{"formula": "HCOOH(ads) → COOH(ads) + H(ads) on Ru(0001) with 0.6 nm⁻² of preadsorbed para-cymene", "case": "1.59 nm² cell, cymene: p-cymene", "xc": "rev-vdW-DF2", "remark": "this method missed its lab check on clean surfaces' barriers", "activation energy from the adsorbed reactant [eV]": 0.26, "reverse reaction barrier with respect to separately adsorbed products [eV]": 1.11}